First-principles data

Formula, System, Method, Result
gaseous BF3(thf), name: trifluoro(tetrahydrofuran)boron, ωB97M-V//ωB97X-D3(BJ), change in the cation's energy on relaxing from the neutral's geometry (the cation is in loosely held pieces) -1.64 eV
gaseous SnMe3(NEt2), name: (diethylamido)trimethyltin, ωB97M-V//ωB97X-D3(BJ), change in the cation's energy on relaxing from the neutral's geometry -0.57 eV